Q: What does LAK on r2SCAN geometries give for an O atom (bonded to 2 Ga and 1 Zn; 3.71 Å from the defect) at interstitial H (charge -1; as H on metal; nearest metals Zn at 1.6 Å, Zn at 1.8 Å, Ga at 2.8 Å, Ga at 3.0 Å and In at 3.1 Å) in amorphous InGaZnO4 (cooled at 3 K/ps) (remark: such values missed their lab check; a learned potential made the glass; usually not the lowest form at this charge)?
A: The ¹⁷O quadrupolar coupling constant C_Q is 4.28 MHz.